Computed values

ordered In0.25Ga0.75As0.75Sb0.25 (Amm2) by PBEsol => formation energy from the elements -0.22 eV/atom
SrMnIn2 (I4/mmm) by MACE-MPA-0 (machine-learned potential) (remark: not the ground state) => formation energy from the elements -0.01 eV/atom
HfSnS4 (P2/m) by SCAN (remark: doubtful: it includes the strain energy of another functional's geometry) => formation energy from the elements -1.06 eV/atom
clinopyroxene MgGeO3 (C2/c) by PBE (remark: doubtful: it includes the strain energy of another functional's geometry) => formation energy from the elements -2.12 eV/atom [expt.: MgGeO3 (phase not stated): formation enthalpy = -1208.3 kJ/mol (298 K)]